Relaxed structures from a DFT study of Cr on Ga's site at the Ga core of the Lomer edge dislocation in GaAs (F-43m)

They can include metastable forms and reference structures, such as a clean host or a free molecule. Learned potentials proposed many of the starting structures, and made any amorphous part.

The defect in the dipole's cell (As280CrGa279, charge -1, net moment 4 μB), relaxed in r2SCAN:
560
Lattice="19.9079 -20.1493 -2.0116 19.9108 20.1493 1.9971 0 0 16.0337" pbc="T T T"
Ga 19.948 -18.004 -0.008
As 22.04 -16.567 -0.009
As 18.072 -16.512 -0.008
Ga 24.429 -12.284 -0.009
Ga 20.439 -12.25 -0.008
Ga 16.544 -12.143 -0.007
Ga 12.63 -11.98 -0.005
As 26.504 -10.878 -0.01
As 18.53 -10.756 -0.007
As 22.453 -10.815 -0.009
As 10.616 -10.673 -0.004
As 14.637 -10.68 -0.006
Ga 8.645 -6.669 -0.003
Ga 12.617 -6.665 -0.005
Ga 16.508 -6.558 -0.006
Ga 20.369 -6.481 -0.009
Ga 24.376 -6.467 -0.01
Ga 28.469 -6.378 -0.011
Ga 32.58 -6.38 -0.012
As 10.63 -5.358 -0.004
As 6.737 -5.221 -0.003
As 14.518 -5.213 -0.004
As 18.37 -5.041 -0.009
As 22.32 -5.031 -0.009
As 26.357 -4.975 -0.01
As 34.694 -4.976 -0.012
As 30.525 -4.857 -0.011
Ga 9.415 -1.238 -0.003
Ga 11.863 -1.178 -0.003
Cr 15.427 -0.851 -0.015
Ga 5.569 -0.815 -0.001
Ga 19.623 -0.757 -0.009
Ga 1.547 -0.741 0
Ga 23.703 -0.701 -0.009
Ga 37.325 -0.699 -0.014
Ga 27.803 -0.622 -0.01
Ga 33.237 -0.622 -0.012
As 19.556 -19.406 1.997
Ga 18.291 -15.096 1.997
Ga 22.255 -15.143 1.996
As 20.327 -13.673 1.996
As 24.341 -13.737 1.996
As 16.473 -13.522 1.997
Ga 18.531 -9.361 1.998
Ga 22.456 -9.369 1.995
Ga 26.496 -9.39 1.995
Ga 30.522 -9.4 1.994
Ga 10.621 -9.329 1.999
Ga 14.63 -9.332 1.998
As 8.612 -8.014 2
As 12.629 -8.014 1.997
As 16.581 -7.934 1.997
As 20.475 -7.906 1.996
As 24.463 -7.927 1.995
As 28.509 -7.874 1.994
Ga 10.652 -4.014 1.993
Ga 6.863 -3.859 2
Ga 14.447 -3.83 1.997
Ga 18.171 -3.654 2.022
Ga 22.127 -3.596 1.994
Ga 26.218 -3.517 1.993
Ga 34.832 -3.519 1.992
Ga 30.524 -3.359 1.993
As 8.814 -2.511 2.001
As 12.477 -2.491 1.989
As 5.136 -2.211 2.002
As 16.195 -2.204 1.962
As 20.049 -2.16 1.994
As 24.056 -2.119 1.995
As 36.997 -2.119 1.99
As 28.219 -2.021 1.993
As 32.832 -2.022 1.992
Ga 8.176 1.923 2.006
Ga 12.954 1.969 2.01
Ga 4.051 2.1 2.004
Ga 17.132 2.053 1.968
Ga 21.171 2.136 1.989
Ga 25.114 2.205 1.994
Ga 35.924 2.206 1.99
Ga 28.785 2.679 1.995
Ga 32.253 2.677 1.991
As 10.564 3.154 2.02
As 6.23 3.471 2.003
As 14.962 3.466 2.005
As 19.062 3.551 1.984
As 23.049 3.631 1.993
As 26.761 3.93 1.994
As 34.277 3.928 1.991
As 30.52 4.274 1.993
Ga 8.591 7.729 2.003
Ga 12.626 7.718 2.001
Ga 16.707 7.86 1.997
Ga 20.697 7.894 1.995
Ga 24.595 8.007 1.995
Ga 28.511 8.171 1.994
As 10.613 9.247 2.001
As 14.628 9.263 2
As 18.685 9.335 1.997
As 22.607 9.392 1.995
As 26.503 9.471 1.995
Ga 24.652 13.587 1.995
Ga 16.766 13.68 1.999
Ga 20.78 13.675 1.997
As 18.828 15.122 1.998
As 22.794 15.114 1.996
Ga 19.951 -18.004 4.001
As 22.044 -16.568 3.999
As 18.074 -16.512 4.001
Ga 20.439 -12.251 4.001
Ga 24.43 -12.285 4
Ga 16.543 -12.144 4.002
Ga 12.63 -11.98 4.003
As 26.504 -10.878 4.001
As 18.53 -10.758 4.001
As 22.453 -10.815 4
As 10.615 -10.673 4.003
As 14.637 -10.681 4.002
Ga 8.645 -6.667 4.002
Ga 12.61 -6.667 3.999
Ga 16.502 -6.567 4.004
Ga 20.379 -6.492 4.006
Ga 24.377 -6.466 3.998
Ga 28.469 -6.377 3.998
Ga 32.58 -6.379 3.997
As 10.628 -5.352 3.998
As 6.735 -5.221 4.005
As 14.514 -5.217 3.997
As 18.374 -5.063 4.015
As 22.319 -5.03 3.999
As 26.357 -4.974 3.998
As 34.695 -4.976 3.995
As 30.525 -4.856 3.997
Ga 9.417 -1.23 4.003
Ga 11.854 -1.227 4
Ga 15.696 -0.86 3.974
Ga 5.564 -0.818 4.008
Ga 1.546 -0.741 4.008
Ga 19.683 -0.749 3.993
Ga 23.72 -0.699 3.998
Ga 37.325 -0.699 3.994
Ga 27.808 -0.622 3.997
Ga 33.237 -0.622 3.996
As 7.758 0.531 4.007
As 13.492 0.544 3.978
As 3.682 0.694 4.008
As 17.548 0.689 3.999
As 21.578 0.741 3.998
As 25.614 0.819 3.999
As 35.432 0.819 3.995
As 29.277 1.341 3.998
As 31.766 1.339 3.996
Ga 10.589 4.66 4.02
Ga 6.397 4.913 4.009
Ga 14.825 4.91 3.999
Ga 18.869 4.986 3.989
Ga 22.841 5.049 3.997
Ga 26.675 5.304 3.998
Ga 34.369 5.302 3.995
Ga 30.523 5.575 3.997
As 8.565 6.233 4.013
As 12.643 6.218 4.008
As 16.791 6.409 4.003
As 20.799 6.464 3.995
As 24.658 6.627 3.998
As 28.513 6.835 3.997
As 32.533 6.834 3.996
Ga 14.641 10.753 4.003
Ga 18.688 10.781 4.001
Ga 22.613 10.788 3.999
Ga 26.52 10.818 3.998
As 16.679 12.22 4.003
As 20.673 12.25 4.001
As 24.567 12.217 3.999
As 12.631 12.273 4.004
Ga 22.995 16.528 4
Ga 19.019 16.554 4.002
As 21.102 18.002 4.001
As 19.556 -19.406 6.005
Ga 18.292 -15.097 6.005
Ga 22.258 -15.144 6.004
As 20.329 -13.675 6.004
As 24.346 -13.741 6.002
As 16.474 -13.523 6.006
Ga 18.53 -9.364 6.006
Ga 22.458 -9.373 6.006
Ga 26.495 -9.388 6.003
Ga 30.523 -9.398 6.002
Ga 10.619 -9.329 6.007
Ga 14.626 -9.336 6.007
As 8.611 -8.011 6.007
As 12.627 -8.013 6.004
As 16.577 -7.939 6.007
As 20.477 -7.912 6.009
As 24.461 -7.926 6.003
As 28.509 -7.874 6.002
Ga 10.627 -4.024 6.007
Ga 6.855 -3.859 6.009
Ga 14.397 -3.865 6.008
Ga 18.164 -3.634 6.005
Ga 22.126 -3.597 6.002
Ga 26.218 -3.518 6.002
Ga 34.83 -3.52 6
Ga 30.523 -3.361 6.001
As 8.801 -2.507 6.006
As 12.451 -2.51 6.005
As 5.128 -2.212 6.011
As 16.119 -2.218 6.007
As 20.047 -2.15 6.003
As 24.055 -2.118 6.003
As 36.994 -2.119 5.998
As 28.22 -2.021 6.002
As 32.83 -2.022 6
Ga 8.191 1.915 6.011
Ga 13.061 1.898 5.996
Ga 4.057 2.098 6.012
Ga 17.175 2.09 6.001
Ga 21.187 2.141 6.002
Ga 25.121 2.206 6.003
Ga 35.926 2.206 5.999
Ga 28.788 2.679 6.002
Ga 32.256 2.677 6
As 10.613 3.112 6.008
As 6.242 3.467 6.011
As 14.992 3.469 6.006
As 19.093 3.578 6.005
As 23.061 3.637 6.004
As 26.766 3.931 6.003
As 34.279 3.929 6
As 30.523 4.275 6.001
Ga 8.591 7.73 6.015
Ga 12.63 7.719 6.01
Ga 16.71 7.862 6.006
Ga 20.697 7.892 6
Ga 24.595 8.006 6.002
Ga 28.511 8.171 6.001
As 10.614 9.247 6.011
As 14.63 9.264 6.008
As 18.687 9.336 6.006
As 22.606 9.391 6.002
As 26.503 9.471 6.002
Ga 24.651 13.586 6.003
Ga 16.766 13.68 6.007
Ga 20.779 13.674 6.005
As 18.828 15.122 6.006
As 22.793 15.113 6.004
Ga 19.95 -18.005 8.009
As 22.044 -16.568 8.008
As 18.074 -16.512 8.009
Ga 20.439 -12.252 8.009
Ga 24.432 -12.288 8.006
Ga 16.542 -12.145 8.01
Ga 12.628 -11.981 8.012
As 26.505 -10.879 8.004
As 18.53 -10.76 8.01
As 22.456 -10.82 8.007
As 10.616 -10.671 8.013
As 14.635 -10.683 8.011
Ga 8.64 -6.671 8.014
Ga 12.601 -6.675 8.012
Ga 16.5 -6.568 8.01
Ga 20.371 -6.482 8.008
Ga 24.376 -6.466 8.007
Ga 28.468 -6.377 8.006
Ga 32.58 -6.379 8.005
As 10.621 -5.357 8.013
As 6.732 -5.221 8.014
As 14.507 -5.228 8.012
As 18.36 -5.047 8.007
As 22.317 -5.028 8.008
As 26.355 -4.974 8.007
As 34.694 -4.976 8.004
As 30.524 -4.856 8.005
Ga 9.409 -1.236 8.013
Ga 11.845 -1.239 8.013
Ga 5.562 -0.819 8.015
Ga 15.681 -0.831 8.008
Ga 1.545 -0.742 8.016
Ga 19.688 -0.747 8.009
Ga 23.723 -0.7 8.008
Ga 37.325 -0.699 8.003
Ga 27.81 -0.622 8.006
Ga 33.237 -0.622 8.005
As 7.757 0.532 8.015
As 13.488 0.531 8.012
As 3.682 0.694 8.016
As 17.553 0.692 8.009
As 21.582 0.742 8.009
As 25.616 0.819 8.008
As 35.432 0.819 8.003
As 29.278 1.341 8.006
As 31.766 1.34 8.004
Ga 10.613 4.632 8.013
Ga 6.404 4.91 8.014
Ga 14.829 4.906 8.011
Ga 18.881 5.003 8.01
Ga 22.846 5.052 8.009
Ga 26.677 5.306 8.007
Ga 34.37 5.302 8.004
Ga 30.524 5.575 8.005
As 8.579 6.219 8.014
As 12.649 6.214 8.013
As 16.793 6.41 8.011
As 20.809 6.475 8.009
As 24.663 6.63 8.008
As 28.515 6.837 8.007
As 32.533 6.834 8.004
Ga 14.642 10.753 8.013
Ga 18.69 10.781 8.01
Ga 22.612 10.784 8.008
Ga 26.52 10.819 8.006
As 16.679 12.22 8.011
As 20.674 12.249 8.009
As 24.565 12.215 8.007
As 12.632 12.273 8.013
Ga 22.989 16.526 8.009
Ga 19.016 16.554 8.01
As 21.098 18.002 8.009
As 19.557 -19.406 10.013
Ga 18.29 -15.097 10.014
Ga 22.255 -15.144 10.012
As 20.327 -13.675 10.013
As 24.342 -13.739 10.011
As 16.473 -13.523 10.015
Ga 18.53 -9.365 10.013
Ga 22.459 -9.374 10.008
Ga 26.497 -9.391 10.009
Ga 30.523 -9.4 10.009
Ga 10.619 -9.328 10.019
Ga 14.626 -9.336 10.014
As 8.612 -8.01 10.021
As 12.628 -8.013 10.019
As 16.578 -7.939 10.014
As 20.478 -7.914 10.006
As 24.463 -7.928 10.01
As 28.509 -7.875 10.01
Ga 10.627 -4.024 10.02
Ga 6.855 -3.859 10.019
Ga 14.396 -3.866 10.017
Ga 18.164 -3.635 10.01
Ga 22.126 -3.597 10.013
Ga 26.218 -3.518 10.011
Ga 34.83 -3.52 10.008
Ga 30.523 -3.361 10.01
As 8.801 -2.507 10.02
As 12.451 -2.51 10.021
As 5.128 -2.212 10.02
As 16.119 -2.22 10.009
As 20.047 -2.15 10.015
As 24.055 -2.119 10.013
As 36.994 -2.119 10.007
As 28.219 -2.021 10.011
As 32.829 -2.023 10.009
Ga 8.191 1.915 10.019
Ga 13.062 1.898 10.028
Ga 4.057 2.098 10.021
Ga 17.176 2.09 10.017
Ga 21.187 2.141 10.015
Ga 25.122 2.206 10.012
Ga 35.925 2.205 10.007
Ga 28.788 2.679 10.011
Ga 32.256 2.677 10.009
As 10.613 3.112 10.019
As 6.241 3.467 10.018
As 14.992 3.468 10.017
As 19.093 3.579 10.015
As 23.062 3.637 10.013
As 26.766 3.932 10.011
As 34.279 3.929 10.009
As 30.523 4.275 10.01
Ga 8.592 7.729 10.013
Ga 12.63 7.719 10.016
Ga 16.71 7.862 10.016
Ga 20.697 7.892 10.018
Ga 24.597 8.008 10.013
Ga 28.511 8.172 10.011
As 10.614 9.246 10.016
As 14.631 9.264 10.016
As 18.688 9.336 10.015
As 22.607 9.391 10.015
As 26.504 9.473 10.012
Ga 24.649 13.586 10.011
Ga 16.765 13.68 10.016
Ga 20.778 13.674 10.014
As 18.826 15.122 10.014
As 22.791 15.113 10.013
Ga 19.948 -18.005 12.018
As 22.04 -16.567 12.016
As 18.072 -16.512 12.018
Ga 20.439 -12.251 12.017
Ga 24.429 -12.285 12.015
Ga 16.543 -12.144 12.018
Ga 12.629 -11.98 12.021
As 26.504 -10.879 12.013
As 18.53 -10.758 12.018
As 22.453 -10.815 12.015
As 10.615 -10.673 12.022
As 14.637 -10.681 12.02
Ga 8.646 -6.666 12.026
Ga 12.611 -6.668 12.025
Ga 16.502 -6.568 12.017
Ga 20.381 -6.494 12.008
Ga 24.378 -6.467 12.014
Ga 28.469 -6.378 12.014
Ga 32.58 -6.38 12.014
As 10.629 -5.351 12.028
As 6.736 -5.22 12.024
As 14.515 -5.217 12.027
As 18.377 -5.067 11.997
As 22.321 -5.031 12.016
As 26.357 -4.975 12.015
As 34.694 -4.976 12.013
As 30.525 -4.856 12.014
Ga 9.418 -1.23 12.023
Ga 11.854 -1.227 12.028
Ga 15.698 -0.862 12.043
Ga 5.564 -0.818 12.023
Ga 1.546 -0.741 12.024
Ga 19.685 -0.75 12.025
Ga 23.721 -0.699 12.018
Ga 37.325 -0.699 12.011
Ga 27.809 -0.622 12.015
Ga 33.236 -0.622 12.013
As 7.758 0.531 12.023
As 13.494 0.542 12.045
As 3.682 0.694 12.025
As 17.549 0.689 12.019
As 21.579 0.741 12.02
As 25.615 0.819 12.017
As 35.432 0.818 12.012
As 29.276 1.341 12.015
As 31.765 1.339 12.013
Ga 10.591 4.659 12.008
Ga 6.398 4.912 12.021
Ga 14.826 4.909 12.024
Ga 18.869 4.986 12.031
Ga 22.842 5.05 12.02
Ga 26.675 5.305 12.016
Ga 34.368 5.302 12.013
Ga 30.522 5.575 12.014
As 8.566 6.232 12.015
As 12.644 6.217 12.018
As 16.791 6.409 12.02
As 20.799 6.464 12.024
As 24.659 6.628 12.017
As 28.513 6.836 12.015
As 32.532 6.834 12.014
Ga 14.641 10.753 12.021
Ga 18.688 10.781 12.02
Ga 22.614 10.788 12.018
Ga 26.521 10.82 12.018
As 16.678 12.22 12.02
As 20.673 12.25 12.019
As 24.567 12.218 12.017
As 12.631 12.273 12.021
Ga 22.989 16.526 12.017
Ga 19.016 16.554 12.019
As 21.098 18.001 12.018
As 19.557 -19.406 14.022
Ga 18.29 -15.096 14.022
Ga 22.254 -15.143 14.021
As 20.326 -13.673 14.022
As 24.34 -13.737 14.02
As 16.473 -13.522 14.023
Ga 18.531 -9.361 14.022
Ga 22.456 -9.37 14.02
Ga 26.496 -9.391 14.018
Ga 30.522 -9.4 14.018
Ga 10.621 -9.328 14.026
Ga 14.63 -9.333 14.024
As 8.612 -8.013 14.028
As 12.63 -8.014 14.027
As 16.581 -7.934 14.024
As 20.476 -7.907 14.021
As 24.463 -7.928 14.019
As 28.509 -7.875 14.019
Ga 10.653 -4.013 14.034
Ga 6.863 -3.858 14.028
Ga 14.448 -3.831 14.028
Ga 18.174 -3.658 13.989
Ga 22.129 -3.597 14.02
Ga 26.219 -3.518 14.02
Ga 34.831 -3.52 14.017
Ga 30.524 -3.362 14.019
As 8.815 -2.51 14.025
As 12.479 -2.492 14.038
As 5.136 -2.211 14.029
As 20.05 -2.162 14.023
As 24.057 -2.119 14.021
As 36.996 -2.118 14.015
As 28.22 -2.021 14.019
As 32.83 -2.023 14.018
Ga 8.177 1.923 14.024
Ga 12.959 1.965 14.017
Ga 4.052 2.1 14.029
Ga 17.131 2.051 14.049
Ga 21.171 2.137 14.028
Ga 25.114 2.206 14.021
Ga 35.924 2.206 14.016
Ga 28.784 2.679 14.019
Ga 32.253 2.677 14.018
As 10.566 3.151 14.007
As 6.232 3.471 14.027
As 14.963 3.466 14.019
As 19.061 3.549 14.036
As 23.051 3.632 14.023
As 26.761 3.93 14.02
As 34.277 3.928 14.017
As 30.52 4.274 14.018
Ga 8.591 7.729 14.024
Ga 12.626 7.717 14.025
Ga 16.707 7.86 14.026
Ga 20.697 7.895 14.023
Ga 24.595 8.007 14.021
Ga 28.511 8.171 14.019
As 10.613 9.247 14.025
As 14.628 9.263 14.025
As 18.685 9.335 14.024
As 22.607 9.393 14.021
As 26.503 9.471 14.02
Ga 24.652 13.588 14.021
Ga 16.766 13.68 14.024
Ga 20.779 13.675 14.023
As 18.827 15.122 14.023
As 22.793 15.114 14.022
As 16.201 -2.21 14.051
As 7.765 0.536 16.032
As 17.416 0.577 16.027
As 3.684 0.694 16.033
As 13.399 0.689 16.033
As 21.541 0.724 16.025
As 25.602 0.817 16.024
As 35.432 0.819 16.02
As 29.272 1.342 16.023
As 31.762 1.338 16.021
Ga 10.59 4.654 16.03
Ga 6.395 4.913 16.031
Ga 14.819 4.9 16.029
Ga 18.872 4.993 16.026
Ga 22.841 5.051 16.025
Ga 26.674 5.304 16.024
Ga 34.369 5.302 16.021
Ga 30.522 5.575 16.022
As 8.565 6.231 16.03
As 12.64 6.216 16.03
As 16.786 6.405 16.028
As 20.801 6.469 16.026
As 24.659 6.628 16.024
As 28.513 6.835 16.023
As 32.532 6.834 16.022
Ga 14.641 10.752 16.029
Ga 18.688 10.782 16.027
Ga 22.613 10.788 16.025
Ga 26.52 10.819 16.025
As 16.678 12.22 16.028
As 20.673 12.25 16.027
As 24.567 12.217 16.025
As 12.631 12.272 16.029
Ga 22.994 16.528 16.026
Ga 19.018 16.554 16.027
As 21.102 18.002 16.026
